HSE06 on r2SCAN geometries run on amorphous In-Ga-Zn-O (In:Ga:Zn = 2:3:1), H atom (of a hydroxyl; nearest O at 1.029 and 1.49 Å; its O has Ga at 1.84 Å (which has 4 O), In at 2.13 Å (6 O)) at interstitial H (charge -1; as a hydroxyl; nearest metals Ga at 2.1 Å, Ga at 2.3 Å, In at 2.4 Å, Zn at 2.7 Å and Zn at 3.2 Å) (remark: such values missed their lab check, which had only other elements; a learned potential made the glass; the structure isn't a minimum in HSE06; metals trap two of the electrons, and in HSE06 such forms are almost never as stable as charge +1) finished: NQCC C_Q for ²H = 0.132 MHz, η (EFG) = 0.29